formula  space group  system  functional  result
TiV2N  P4/nmm  Mn substituting for Ti, 1 in 8  DFT (PBEsol)  substitution energy 3.0 eV
monoclinic Y₆Sb₅Se  C2/m, No. 12  (0 1 0) surface plane, d_slab = 12.8 Å  HSE03  theoretical band gap Eg 0.0 eV